DFT results

Compound	Symmetry	Case	Functional	Remark	Result
monoclinic N6NbTaZn4	C2	-	DFT-r2SCAN	-	softest optical mode frequency at q = 0 (negative if unstable) 77.33 cm⁻¹; direction-averaged optical dielectric constant 7.049; long-wavelength index of refraction (isotropic average) 2.655
tetragonal Mg4O5V	I4/m	-	DFT-PBEsol	not the ground state	softest optical mode frequency at q = 0 (negative if unstable) 251.3 cm⁻¹
orthorhombic CN2Nb2W	Amm2	+1.5% shear strain between [010] and [001]	PET-OMat-S (machine-learned potential)	-	softest optical mode frequency at q = 0 (negative if unstable) 153.4 cm⁻¹
hexagonal Co3Si	P6_3/mmc	-	GFN1-xTB (tight binding)	-	softest optical mode frequency at q = 0 (negative if unstable) 105.8 cm⁻¹
tetragonal Cd2Hg2Se3Te	P-4m2	-	WC	-	softest optical mode frequency at q = 0 (negative if unstable) 19.03 cm⁻¹
MgGeP2	I-42d	-1% biaxial strain in the (100) plane	SevenNet-0 (machine-learned potential)	-	softest optical mode frequency at q = 0 (negative if unstable) 99.08 cm⁻¹
tetragonal NbSiTi	I4/mmm	-	DFT-HSE06	-	softest optical mode frequency at q = 0 (negative if unstable) 136.7 cm⁻¹
2H-WSe2	P63/mmc	-	r2SCAN+D3(BJ)	-	softest optical mode frequency at q = 0 (negative if unstable) 22.43 cm⁻¹
LiZn2ScSe4	I-42m	at 1.5 GPa	DFT-HSE06	-	softest optical mode frequency at q = 0 (negative if unstable) 67.90 cm⁻¹
cubic F6LiRb2Sc	Fm-3m	-	DFT-PBEsol	-	softest optical mode frequency at q = 0 (negative if unstable) 98.21 cm⁻¹
CsAgH2I4	I422	-	DFT-PBEsol	-	softest optical mode frequency at q = 0 (negative if unstable) -72.15 cm⁻¹
trigonal GaSbSi	P-3m1	on the lattice of GaGeSb	DFT-PBEsol	-	softest optical mode frequency at q = 0 (negative if unstable) 42.64 cm⁻¹